reduced-density amorphous InGaZnO₄ (ρ = 4.75 g cm⁻³), O atom (bonded to 2 In and 1 Zn; 3.01 Å from the defect) at an O vacancy (charge +2; the missing O was bonded to 1 In and 2 Zn; nearest metals In at 2.3 Å, Zn at 2.5 Å, Zn at 2.8 Å, Ga at 3.2 Å and Ga at 3.4 Å) | HSE06 on r2SCAN geometries (remark: such values missed their lab check; a learned potential made the glass) | C_Q(¹⁷O): -4.60 MHz